First-principles data

We ran r2SCAN+rVV10 on hydroxylated α-Al2O3(1-102) with 4.1 terminal OH and 4.1 bridging OH per nm², with HF adsorbed (coverage 0.82 per nm², reacted: split into F (on Al) and H (on O), 1 F-H bond opened) and found that its shortest interfacial F-Al bond, adsorbate F to substrate Al is 1.75 Å, its shortest interfacial H-O bond, adsorbate H to substrate O is 0.98 Å and its shortest donor-H-to-acceptor distance in O-H···F hydrogen bonds from the surface is 1.79 Å.
We ran rev-vdW-DF2 on CH3F adsorbed on Al-terminated RuAl(100) and found that its nearest-neighbour F_ads–Al_surf distance is 2.20 Å, its longest C–H bond in the adsorbed species is 1.10 Å and its d(C–F) in the adsorbate is 1.44 Å.